Computed values

With DFT (r2SCAN), we obtain for the (013) surface of lanthanum silicide La2Si3 in Imm2 (remark: on the LaSi side of (013), next to La and Si) a barrier to splitting adsorbed N2 in r2SCAN of 0.93 eV, an energy of N2's fragments side by side in r2SCAN of -2.21 eV and a transition-state energy for splitting N2 in r2SCAN of -0.12 eV.

With DFT (r2SCAN), we obtain for the (11-20) surface of Zr-Ru-Al compound ZrRu3Al2 in P-3m1 (remark: on (11−20), next to Ru and Zr) a barrier to splitting adsorbed N2 in r2SCAN of 0.92 eV and a transition-state energy for splitting N2 in r2SCAN of -0.31 eV.

Calculations on the (101) surface of VNi12CuZn2 in P4/mmm with DFT (r2SCAN) (remark: on the VNi6Cu side of (101), next to Ni and V) yield a barrier to splitting adsorbed N2 in r2SCAN of 0.78 eV, a barrier to splitting gaseous N2 in r2SCAN of 0.14 eV, an energy of N2's fragments side by side in r2SCAN of -0.74 eV and a transition-state energy for splitting N2 in r2SCAN of 0.14 eV.

With DFT (r2SCAN), we obtain for the (321) surface of Ti-Al compound TiAl12 in I4/m (remark: on (321), next to Al and Ti) a barrier to splitting adsorbed N2 in r2SCAN of 0.97 eV, a barrier to splitting gaseous N2 in r2SCAN of 0.33 eV, an energy of N2's fragments side by side in r2SCAN of -2.61 eV and a transition-state energy for splitting N2 in r2SCAN of 0.33 eV.

With DFT (r2SCAN), we obtain for the (10-110) surface of protactinium zirconium nitride Pa3Zr2N5 in R-3m (remark: on (1 0 −1 10), next to Pa) a barrier to splitting adsorbed N2 in r2SCAN of 1.12 eV, a transition-state energy for splitting N2 in r2SCAN of -0.29 eV and an energy of N2's fragments side by side in r2SCAN of -2.48 eV.

With DFT (r2SCAN), we obtain for the Ti5C4N (10-110) surface in R-3m (remark: on (1 0 −1 10), next to C and Ti) a barrier to splitting adsorbed N2 in r2SCAN of 2.17 eV, a barrier to splitting gaseous N2 in r2SCAN of 1.90 eV, an energy of N2's fragments side by side in r2SCAN of -0.25 eV and a transition-state energy for splitting N2 in r2SCAN of 1.900 eV.

With DFT (r2SCAN), we obtain for the (100) surface of Sc-Ru-Al compound ScRu3Al2 in Cmmm (remark: on the ScRu side of (100), next to Ru and Sc) a barrier to splitting adsorbed N2 in r2SCAN of 1.21 eV, a transition-state energy for splitting N2 in r2SCAN of -0.32 eV and an energy of N2's fragments side by side in r2SCAN of -0.85 eV.

With DFT (r2SCAN), we obtain for the (101) surface of La-Co-Ga compound LaCoGa in Pnma (remark: on (101), next to Co, Ga and La) a barrier to splitting adsorbed N2 in r2SCAN of 1.09 eV, a transition-state energy for splitting N2 in r2SCAN of -0.28 eV and an energy of N2's fragments side by side in r2SCAN of -2.45 eV.

With DFT (r2SCAN), we obtain for the (110) surface of Ba7Cu2Bi in Cmc21 (remark: on (110), next to Ba and Cu) a barrier to splitting adsorbed N2 in r2SCAN of 1.58 eV and a transition-state energy for splitting N2 in r2SCAN of -0.66 eV.

Calculations on the Ti5AlGeSi8 (001) surface in P-1 with DFT (r2SCAN) (remark: on (001), next to Si and Ti) yield a barrier to splitting adsorbed N2 in r2SCAN of 0.65 eV, a transition-state energy for splitting N2 in r2SCAN of -0.02 eV and an energy of N2's fragments side by side in r2SCAN of -1.40 eV.

Calculations on the (110) surface of Mo3Al2C in P4132 with DFT (r2SCAN) (remark: on (110), next to Al and Mo) yield a barrier to splitting adsorbed N2 in r2SCAN of 0.65 eV, a transition-state energy for splitting N2 in r2SCAN of -0.37 eV and an energy of N2's fragments side by side in r2SCAN of -3.01 eV.

Calculations on the (10-10) surface of Pa2ZrN3 in P63/mmc with DFT (r2SCAN) (remark: on (10−10), next to Pa) yield a barrier to splitting adsorbed N2 in r2SCAN of 0.68 eV, an energy of N2's fragments side by side in r2SCAN of -7.44 eV and a transition-state energy for splitting N2 in r2SCAN of -3.220 eV.

Calculations on the (010) surface of Ba-Eu-Zn compound Ba2EuZn2 in Cmcm with DFT (r2SCAN) (remark: on (010), next to Ba and Zn) yield a barrier to splitting adsorbed N2 in r2SCAN of 1.17 eV, an energy of N2's fragments side by side in r2SCAN of -2.24 eV and a transition-state energy for splitting N2 in r2SCAN of -0.23 eV.

Calculations on the (010) surface of Ba-Ca-Zn compound BaCaZn in Cmcm with DFT (r2SCAN) (remark: on (010), next to Ba, Ca and Zn) yield a barrier to splitting adsorbed N2 in r2SCAN of 1.08 eV.